Calculations on Si: silicon with 2 Si removed, in charge state +1, structure 81c871 with DFT-r2SCAN yield an energy from the start of -1.62 eV.